First-principles data

Task: estimate the DFT (r2SCAN) result for Lu16MgO24 (R3) (NM calculation).
Answer: formation enthalpy -3.67 eV per atom

Q: What does DFT (r2SCAN) give for CaGd2Te4 (P2/m)?
A: The computed band gap is 1.04 eV.

Task: estimate the the study of adsorption in the RPA (on RPBE's orbitals and r²SCAN's structures) result for the (100) surface of Ca3Zr2O7 (Cmc21) (sites: 1).
Answer: RPA adsorption energy of F 0.50 eV

Task: estimate the r²SCAN+U result for a neutral O vacancy in CdFe2O(PO4)2 (Pnma).
Answer: change in net magnetic moment per vacancy 0.00 μ_B

Task: estimate the r²SCAN+rVV10 result for silver bismuth telluride (R-3m).
Answer: E_form of the lowest-energy stoichiometric antisite pair 0.49 eV

Q: What does DFT (r2SCAN) give for N in an interstitial position in Ti2SiC MAX phase (remark: sensitive to the k-mesh)?
A: The N binding energy (one added atom) is 1.25 eV.

Task: estimate the DFT (r2SCAN) result for HfWRe (Imma).
Answer: magnetic moment per atom 0.00 μB per atom

Task: estimate the DFT (r2SCAN) result for the cadmium germanium nitride(130) surface (Pmc2_1).
Answer: specific surface energy 1.34 J/m^2

Task: estimate the DFT (r2SCAN) result for CaHf15Si16 (Cm).
Answer: formation enthalpy -0.80 eV per atom

Q: What does HSEsol give for Cs16Hg7SnI8Br24 (Cm)?
A: The computed direct band gap is 2.77 eV, the computed electronic band gap Eg with SOC included is 2.66 eV, the D_calc is 4.55 g/cm3 and the energy above the convex hull of competing phases is 12 meV/atom.

Q: What does hybrid DFT (HSE06) give for CsTmZnSe3 (Cmcm) (remark: 4f levels left out)?
A: The computed direct band gap is 3.16 eV and the computed electronic band gap Eg with SOC included is 2.96 eV.

Q: What does the study of adsorption in BEEF-vdW (on RPBE's structures) give for the (001) surface of LiIrSn4 (I4/mcm) (slab: large)?
A: The BEEF-vdW ensemble uncertainty in the O adsorption energy is 0.34 eV.

Task: estimate the r²SCAN+rVV10 result for Y3GaN (Pm-3m).
Answer: magnetic moment per atom 0.00 μB per atom

Q: What does DFT (r2SCAN) give for the (100) surface of ZrRu3B (Pm-3m)?
A: The r2SCAN Ead(CO) is -2.80 eV.

Q: What does r²SCAN+rVV10 give for Mg2Rh (I4/mmm)?
A: The B0 is 75 GPa.

Q: What does DFT (r2SCAN) give for ScAl(BO3)2 (R-3)?
A: The optical dielectric constant calculated with r2SCAN is 3.37.